DFT results

formula & case & theory & remark & result \\
\hline
surface reaction Al(C$_2$H$_5$)$_3$(ad) → Al(C$_2$H$_5$)$_2$(ad) + C$_2$H$_5$(ad) on Al-terminated RuAl(100) after deposition of 14.9 Al atoms/nm² & 1.07 nm² cell & harmonic transition-state theory on r²SCAN+rVV10//rev-vdW-DF2 & the same calculation in rev-vdW-DF2 missed its lab check on clean surfaces' barriers; an adsorbed state may be short-lived; the layer is metastable; no saddle, as the path falls straight to the products; may be too fast, as any rise to the separated fragments isn't counted & 200 °C forward rate constant, log10(k/s⁻¹) 11.9; 300 °C forward rate constant, log10(k/s⁻¹) 12.0; 400 °C forward rate constant, log10(k/s⁻¹) 12.0 \\
amorphous InGaZnO4 & O atom (bonded to 1 In, 1 Ga and 2 Zn; to 2 In and 2 Zn without the defect; 1.78 Å from the defect) at an O vacancy holding one H (charge -1; as H on metal; the missing O was bonded to 2 In and 1 Zn; nearest metals In at 2.0 Å, In at 2.1 Å, Zn at 2.4 Å, Ga at 2.8 Å and Ga at 2.9 Å) & HSE06 on r²SCAN geometries & such values missed their lab check; a learned potential made the glass; metals trap two of the electrons, and in HSE06 such forms are almost never as stable as charge +1 & ¹⁷O NMR quadrupolar coupling parameter C_Q 2.27 MHz \\
interstitial C near the interface of SiO2 on 4H-SiC(11-20) & 0.9 Å into the amorphous SiO2 from interface 1, bonded to 1 C + 1 O at charge +2, bonded to 1 O at charge -2 & HSE06 & one site in one model; includes a wider rearrangement of the stack; the defect moves or rebonds away from this site; this method missed its lab check; includes rebonding & configuration coordinate displacement ΔQ for the +2/0 transition 13.2 amu^½ Å \\
gas-phase dissociative electron attachment e⁻ + LaCl2(OMe) → LaCl(OMe)⁻ + Cl & - & r²SCAN-D4//ωB97X-D3(BJ) & not checked against measurements & thermochemical threshold E$_{th}$(0 K) 4.58 eV \\
bare Rh(111) surface & Si atom (in ISi; bonded to I, and to 3 Rh of the surface) of reacted SiI4 (split into ISi (on Rh) and 3 × I (on Rh)), coverage 1.01 per nm² & PBEsol ΔSCF on r²SCAN+rVV10 geometries & its lab check passed, but had no case like this; other products may be lower & Si 2p3/2 core-level binding energy relative to E$_F$ (calibrated against one experimental peak) 99.57 eV \\
baddeleyite-type hafnium oxide & F-Al pair (F$_{i}$–Al$_{Hf}$), charge -1, spin 1/2, about C1 symmetry, nucleus: Hf with 7 O at 2.06 to 2.36 Å and 1 F at 2.20 Å, 2.24 Å from the atom with the most spin & PBEsol on HSE06 geometries & this charge is never the stable one & ∫(ρ↑ − ρ↓) dV over the atom's Voronoi cell 0.000 electrons \\
HfO$_2$:Be (Pca2₁, 3.12% cation-site substitution, 1.56% of O sites vacant for charge balance) & stress-free, one quasi-random Hf31BeO63 cell, single domain, axis 1 the long one and 3 along the polarization as counted from fluorite & r²SCAN+rVV10 & not checked against measurements & elastic stiffness C$_{44}$ 93 GPa; elastic stiffness C$_{55}$ 90 GPa; elastic stiffness C$_{66}$ 129 GPa \\
amorphous ternary oxide containing indium and gallium in a mole ratio of 2 to 1 & Ga atom (bonded to 5 O at 1.90 to 2.23 Å), defect-free, quenched sample 2 & HSE06 on r²SCAN geometries & such values missed their lab check; a learned potential made the glass & ⁷¹Ga quadrupolar coupling constant C_Q 9.9 MHz \\
amorphous Si3N4 with 4.3 NH2 and 4.3 NH per nm² & reaction C2H3O2* + H* → CH4 + CO2* at a full inhibitor layer of acetic acid (bound by AcOH + NH2* → C2H3O2* + NH3; 4.3 per nm²), 1.16 nm² cell & optB88-vdW//r²SCAN+rVV10 & r2SCAN+rVV10 missed its lab check on layers' densities and losses; its edge-sharing tetrahedra may be unusually reactive; one patch of a glass that a learned potential made; the slab has a lower form & kinetic barrier 3.64 eV; E$_{rxn}$, adsorbed final state 0.25 eV; ΔE$_{rxn}$ to the separated products 0.41 eV; desorption energy of the gaseous by-product 0.16 eV \\
bare W(110) & HfCl4 adsorbed on a full inhibitor layer of acetylacetone (enol) (bound by Hacac → C5H7O2* + ½ H2; 2.7 per nm²), less one molecule per cell,, 1.48 nm² cell, gas at 10 Pa & transition-state theory on rev-vdW-DF2//r²SCAN+rVV10 & not checked against measurements; with estimated vibrations & log10 θ$_{eq}$ of the intact molecule at 250 °C, neglecting reactions 0.0 \\
elementary step MoCl$_3$* + * → MoCl$_2$* + Cl* on Mo$_5$Si$_3$(110) with Si termination & - & rev-vdW-DF2 & this method puts whole depositions too far uphill & reaction energy with each species adsorbed separately -0.23 eV \\
amorphous Ga2O3 & O atom (bonded to 3 Ga; 2.67 Å from the defect) at an O vacancy holding one H (charge -1; as H on metal; the missing O was bonded to 3 Ga; nearest metals Ga at 1.7 Å, Ga at 1.9 Å, Ga at 2.2 Å, Ga at 2.7 Å and Ga at 3.2 Å) & HSE06 on r²SCAN geometries & such values missed their lab check; a learned potential made the glass; metals trap two of the electrons, and in HSE06 such forms are almost never as stable as charge +1 & ¹⁷O NMR quadrupolar coupling parameter C_Q 4.08 MHz \\